Simulation summary

Calculations on Hf5Cr (No. 65) with SevenNet-0 (machine-learned potential) (remark: doubtful: it relaxed to a cell whose proportions differ from the given one's by over 8%) yield a formation enthalpy of 0.05 eV per atom.
With DFT (PBEsol), we obtain for Ba6Pt5O15 (No. 155) an average volume per atom of 15.3 Å³ per atom.